Calculated properties

BiAu$_{4}$Mg$_{5}$ [P4/mmm]
functional: DFT-r2SCAN
plasma frequency: 7.54 eV
rms Fermi velocity ⟨v_F²⟩^(1/2): 11.9 ×10⁵ m/s
λ × ρ$_{0}$: 10.7 ×10⁻¹⁶ Ω m²
ω$_{p}$,min: 6.44 eV
maximum plasma frequency: 8.04 eV
ρ$_{0λ}$ along the best axis: 9.80 ×10⁻¹⁶ Ω m²

InAuTb [P$\bar{6}$2m]
functional: DFT-r2SCAN
plasma frequency: 3.30 eV
rms Fermi velocity ⟨v_F²⟩^(1/2): 5.37 ×10⁵ m/s
λ × ρ$_{0}$: 25.8 ×10⁻¹⁶ Ω m²
ω$_{p}$,min: 1.68 eV
maximum plasma frequency: 5.20 eV
ρ$_{0λ}$ along the best axis: 11.2 ×10⁻¹⁶ Ω m²

ScLa$_{4}$S$_{7}$ [Cm]
functional: r2SCAN+rVV10
plasma frequency: 1.88 eV
rms Fermi velocity ⟨v_F²⟩^(1/2): 4.90 ×10⁵ m/s
λ × ρ$_{0}$: 69.5 ×10⁻¹⁶ Ω m²
ω$_{p}$,min: 0.78 eV
maximum plasma frequency: 2.86 eV
ρ$_{0λ}$ along the best axis: 31.5 ×10⁻¹⁶ Ω m²

Al$_{2}$Au$_{3}$Pd$_{3}$ [P$\bar{6}$2m]
functional: DFT-r2SCAN
plasma frequency: 6.18 eV
rms Fermi velocity ⟨v_F²⟩^(1/2): 7.59 ×10⁵ m/s
λ × ρ$_{0}$: 10.6 ×10⁻¹⁶ Ω m²
ω$_{p}$,min: 5.96 eV
maximum plasma frequency: 6.29 eV
ρ$_{0λ}$ along the best axis: 9.43 ×10⁻¹⁶ Ω m²